When the Ag<sub>Ti</sub> defect in C15 TiCr<sub>2</sub> (1 in 8) is calculated with OFR2, the substitutional energy is 2.34 eV. We ran rev-vdW-DF2 on Br substituting for As in SC16 GaAs (Pa-3) (1 in 16) (remark: doubtful: it includes the strain energy of another functional's geometry) and found that its substitutional energy is 0.06 eV. We ran BEEF-vdW on Ag substituting for W (15-fold site) in W5Si3 (C2/c) (1 in 20) (remark: doubtful: it includes the strain energy of another functional's geometry) and found that its substitutional energy is 1.97 eV. We ran MACE-MPA-0 (machine-learned potential) on Mn substituting for Si in B20 NiSi (P213) (1 in 16) and found that its substitutional energy is -0.08 eV. When the W<sub>Si</sub> defect in beta-Y<sub>2</sub>Si<sub>2</sub>O<sub>7</sub> (1 in 6) is calculated with optB88-vdW (remark: doubtful: it includes the strain energy of another functional's geometry), the substitutional energy is 5.32 eV. We ran MACE-MPA-0 (machine-learned potential) on the Ga<sub>Co</sub> defect in Mn<sub>2</sub>CoGe (#216) (1 in 8) and found that its substitutional energy is 1.38 eV. When the Ag<sub>Cd</sub> defect in CdIn<sub>2</sub>O<sub>4</sub> (#141) (1 in 4) is calculated with r2SCAN+D3(BJ), the substitutional energy is 3.46 eV. When the As<sub>S</sub> defect in Li<sub>2</sub>PbSnS<sub>2</sub>Se<sub>2</sub> (#5) (1 in 8) is calculated with HSE06, the substitutional energy is 2.28 eV. When the C<sub>N</sub> defect (next to 2 Ge and 2 Si) in ordered Sn<sub>0.5</sub>GeSi<sub>1.5</sub>N<sub>4</sub> (#44) (1 in 16) is calculated with LDA (remark: doubtful: it includes the strain energy of another functional's geometry), the substitutional energy is 3.89 eV. We ran r2SCAN+SOC on the W<sub>Sb</sub> defect in Y<sub>4</sub>SbAsSe<sub>2</sub> (#10) (1 in 4) (remark: doubtful: it includes the strain energy of another functional's geometry) and found that its substitutional energy is 6.37 eV. We ran r2SCAN-L on rhenium substituting for tin in 4H-SnS2 (1/8 substitution) (remark: doubtful: it includes the strain energy of another functional's geometry) and found that its substitutional energy is 0.96 eV. When the Pt<sub>Pd</sub> defect (next to 3 Ge and 9 Pd) in Pd<sub>25</sub>Ge<sub>9</sub> (#147) (1 in 25) is calculated with SevenNet-l3i5 (machine-learned potential), the substitutional energy is 0.08 eV. We ran LDA on the O<sub>N</sub> defect (site 4 of 5) in In<sub>3</sub>Ga<sub>3</sub>N<sub>5</sub>As (#8) (1 in 15) (remark: doubtful: it includes the strain energy of another functional's geometry) and found that its substitutional energy is -2.17 eV. We ran rev-vdW-DF2 on the W<sub>Sc</sub> defect in ScHCl (#166) (1 in 8) (remark: doubtful: it includes the strain energy of another functional's geometry) and found that its substitutional energy is 5.44 eV. We ran HSE06 on the Li<sub>Ag</sub> defect (site 3 of 3) in Ca<sub>2</sub>Ag<sub>4</sub>ZnAl<sub>3</sub> (#115) (1 in 16) (remark: doubtful: the cells may differ in a second way, such as a distortion that only some of them made, so their differences needn't come from the stated change) and found that its substitutional energy is 0.34 eV. When the N<sub>O</sub> defect (next to 1 Co) in Sr<sub>4</sub>TiCoO<sub>8</sub> (#65) (1 in 16) is calculated with PBEsol, the substitutional energy is 4.05 eV.